- trigonal C6H16ClN in P31c, under an applied pressure of 0.5 GPa: r²SCAN+D3(BJ) (remark: without LO-TO splitting) top zone-centre optical mode 3137 cm-1